When cubic LiScAuAl (space group No. 216) is calculated with PBEsol, the elastic modulus C44 is 90.83 GPa, the Poisson's ratio (Voigt–Reuss–Hill average) is 0.239, the longitudinal wave velocity of the polycrystalline aggregate is 5.075 km s⁻¹, the shear sound speed (polycrystalline) is 2.972 km s⁻¹ and the Debye temperature from elastic constants is 388.6 K.
We ran MACE-MPA-0 (machine-learned potential) on tetragonal LaSn2Sb (space group No. 123) and found that its elastic modulus C44 is 18.02 GPa, its Poisson's ratio (Voigt–Reuss–Hill average) is 0.350, its longitudinal wave velocity of the polycrystalline aggregate is 3.297 km s⁻¹, its shear sound speed (polycrystalline) is 1.585 km s⁻¹ and its Debye temperature from elastic constants is 174.7 K.
We ran PBEsol on tetragonal CsK2Au3 (space group No. 123) and found that its elastic modulus C44 is 12.19 GPa, its Poisson's ratio (Voigt–Reuss–Hill average) is 0.301, its longitudinal wave velocity of the polycrystalline aggregate is 2.002 km s⁻¹, its shear sound speed (polycrystalline) is 1.069 km s⁻¹ and its Debye temperature from elastic constants is 113.0 K.
We ran PET-OMat-S+D3(BJ) (machine-learned potential) on In2S2Se (space group R-3m) and found that its elastic modulus C44 is 14.74 GPa and its Poisson's ratio (Voigt–Reuss–Hill average) is 0.256.
When trigonal KLiZrF6 (space group No. 149) is calculated with PET-MAD-S 1.6 (machine-learned potential), the elastic modulus C44 is 16.64 GPa, the Poisson's ratio (Voigt–Reuss–Hill average) is 0.284, the longitudinal wave velocity of the polycrystalline aggregate is 4.139 km s⁻¹, the shear sound speed (polycrystalline) is 2.274 km s⁻¹ and the Debye temperature from elastic constants is 300.0 K.
When Mg2Cd4SeTe5 (space group P3m1) is calculated with PET-OMat-S (machine-learned potential), the elastic modulus C44 is 11.03 GPa, the Poisson's ratio (Voigt–Reuss–Hill average) is 0.340, the longitudinal wave velocity of the polycrystalline aggregate is 3.293 km s⁻¹, the shear sound speed (polycrystalline) is 1.623 km s⁻¹ and the Debye temperature from elastic constants is 166.5 K.
We ran MACE-MPA-0 (machine-learned potential) on tetragonal Ta2W2Ti (space group No. 107) and found that its elastic modulus C44 is 47.04 GPa, its Poisson's ratio (Voigt–Reuss–Hill average) is 0.354, its longitudinal wave velocity of the polycrystalline aggregate is 4.290 km s⁻¹, its shear sound speed (polycrystalline) is 2.037 km s⁻¹ and its Debye temperature from elastic constants is 265.5 K.
When tetragonal HfTiAu2 (space group No. 99) is calculated with MACE-MPA-0 (machine-learned potential), the elastic modulus C44 is 94.13 GPa, the Poisson's ratio (Voigt–Reuss–Hill average) is 0.318, the longitudinal wave velocity of the polycrystalline aggregate is 4.277 km s⁻¹, the shear sound speed (polycrystalline) is 2.210 km s⁻¹ and the Debye temperature from elastic constants is 280.7 K.
We ran PBEsol on ScNbFe4 (space group F-43m) and found that its elastic modulus C44 is 94.98 GPa, its largest single-site spin moment (m_max) is 1.652 μ_B, its Poisson's ratio (Voigt–Reuss–Hill average) is 0.311, its longitudinal wave velocity of the polycrystalline aggregate is 6.118 km s⁻¹, its shear sound speed (polycrystalline) is 3.205 km s⁻¹ and its Debye temperature from elastic constants is 453.5 K.
When rhombohedral CdSnCl6 (space group No. 148) is calculated with SevenNet-l3i5 (machine-learned potential), the elastic modulus C44 is 13.01 GPa, the Poisson's ratio (Voigt–Reuss–Hill average) is 0.278, the longitudinal wave velocity of the polycrystalline aggregate is 3.311 km s⁻¹, the shear sound speed (polycrystalline) is 1.837 km s⁻¹ and the Debye temperature from elastic constants is 205.8 K.
We ran PET-OMAD-S (machine-learned potential) on CdHgZn2Te4 (space group I-4) and found that its elastic modulus C44 is 23.97 GPa, its Poisson's ratio (Voigt–Reuss–Hill average) is 0.326, its longitudinal wave velocity of the polycrystalline aggregate is 3.234 km s⁻¹, its shear sound speed (polycrystalline) is 1.644 km s⁻¹ and its Debye temperature from elastic constants is 174.6 K.
When trigonal TaNbVN3 (space group No. 143) is calculated with PET-OMat-S (machine-learned potential), the elastic modulus C44 is 143.4 GPa, the Poisson's ratio (Voigt–Reuss–Hill average) is 0.283, the longitudinal wave velocity of the polycrystalline aggregate is 7.109 km s⁻¹, the shear sound speed (polycrystalline) is 3.908 km s⁻¹ and the Debye temperature from elastic constants is 585.4 K.